Computed values

At the LAK level, cubic V3Si shows an electronic DOS in a window of about ±0.2 eV centered on the Fermi energy of 1.339 states/eV per atom.